Crystal, Space group, Theory, Result
trigonal Ir2EuP2, P3_221, r²SCAN+U, mean spins with what they induce (Eu) 6.99 μB
orthorhombic NbGd3O7, Pnma, r2SCAN, shear modulus 74.6 GPa; Young's modulus 189 GPa; Poisson ratio 0.27; density 7.46 g/cm³; hydrostatic bulk modulus 128 GPa; universal anisotropy index 0.38
SrNi4Ge6, I-42m, r2SCAN, interband ε2 (0.5 eV) 92; interband ε2 (0.75 eV) 47; interband ε2 (1 eV) 32; interband ε2 (1.25 eV) 20; interband ε2 (1.5 eV) 20; interband ε2 (2 eV) 25
triclinic C8H15NO2, P-1, r²SCAN+rVV10 shifted to the HSE06 gap, refractive index at long wavelengths 1.62; electronic permittivity 2.63; refractive index at 589 nm 1.63; birefringence at long wavelengths 0.075; birefringence at 589 nm 0.080; Abbe number 69
tetragonal AlTi2Zr, P4/mmm, r2SCAN, volume 18.3 Å³ per atom
monoclinic Bi4La2O9, C2, r2SCAN, elastic constant (C46) 5.9 GPa
trigonal InSrLiF6, P312, r2SCAN, mean Bader basin volume (Li) 3.0 Å³; mean Bader basin volume (Sr) 17.7 Å³; mean Bader basin volume (In) 11.1 Å³; mean Bader basin volume (F) 16.4 Å³
orthorhombic GaLaSb2, C222_1, r²SCAN+rVV10, nearest neighbours (Ga–Ga) 2.55 Å; nearest neighbours (Ga–Sb) 2.75 Å; nearest neighbours (Sb–Sb) 3.09 Å; nearest neighbours (La–Sb) 3.30 Å